DFT results

## C12H20Cl8N2Ni3O2 (space group P-1)
r2SCAN+rVV10 results
mh* at 6° from [1−10]: 17 m0